Simulation summary

compound  space group  case  functional  remark  result
IrNi2  I4/mmm, No. 139  Cu substituting for Ni (Cu_{Ni}), 1 in every 18 substituted  optPBE-vdW  -  substitutional energy 0.2 eV
AsBi3Se3 (010)  P2_1/m, No. 11  8.4 Å thick  PBEsol  -  electron affinity (EA) 4.5 eV
TaB2  I41/amd  (100) surface, 9.5 Å film  rVV10  -  density of states within about 0.2 eV of the Fermi energy 0.246 states/eV per atom
HgZr  P4/mmm, No. 123  -  vdW-DF  -  density of states within about 0.4 eV of the Fermi energy 0.976 states/eV per atom
Ta2Nb2CN  P3m1  (11-20) surface, 9.3 Å film  r2SCAN  -  γ_surf 3.2 J m⁻²
BiK2Rb (11-20)  P-6m2, No. 187  12.4 Å thick  PET-MAD-S 1.6 (machine-learned potential)  -  γ_surf 0.2 J m⁻²
Se3Te3TiZr2  Cm, No. 8  Bi substituting for Se (Bi_{Se}) (next to 3 Zr), 1 in every 9 substituted  r²SCAN+D3(BJ)  -  density of states within about 0.4 eV of the Fermi energy 0.313 states/eV per atom
CdO3Zn2 (110)  I4/mmm, No. 139  9.0 Å thick  r2SCAN  -  γ_surf 0.6 J m⁻²
PbFe2P4O14  P-1  neutral Pb-on-Fe antisite (site 2 of 2), 42-atom cell  optB88-vdW  not the ground state  total spin moment per cell 14 Bohr magnetons; maximum spin magnetic moment on a single atom 4.043 Bohr magnetons
MnO4Ti  P2_1/c, No. 14  N substituting for O (N_{O}) (next to 1 Mn and 2 Ti), 1 in every 24 substituted  r²SCAN+rVV10  -  substitutional energy 4.4 eV
AlFeH6Na  P312, No. 149  neutral Na monovacancy (V_{Na}), 72-atom simulation cell  HSE06  -  calculated largest energy gap near the Fermi level 2.308 eV; calculated HOMO-LUMO gap 0.137 eV; total spin moment per cell 1 Bohr magnetons; maximum spin magnetic moment on a single atom 0.197 Bohr magnetons
NbCr2Se6  -  neutral Nb-on-Cr antisite in a sheet, 27-atom cell  r2SCAN  doubtful  total spin moment per cell 12.74 Bohr magnetons
CuSi3Sr  I4mm, No. 107  -  r²SCAN+D3(BJ)-ATM  -  density of states within about 0.4 eV of the Fermi energy 0.197 states/eV per atom
Au3Cu  -  (0001)-cut slab, approximately 12 Å in thickness, {0001}-oriented with respect to the parent hexagonal axes  PBEsol  -  unit-cell edge length a 5.574 Å; mean distance to the closest neighbouring atom 2.749 Å; thickness t measured between outermost atomic centres 9.426 Å
Sr3SiO5  P4/ncc  In substituting for Sr (6-fold site), 1 in 12  PBEsol  -  substitutional energy 4.5 eV
In2Ga3AsSb4  Imm2  neutral Ga-on-In antisite (next to 2 As and 2 Sb), 30-atom cell  SCAN+rVV10  doubtful: the k-points may have missed a band edge, or a crossing of bands  calculated HOMO-LUMO gap 0.045 eV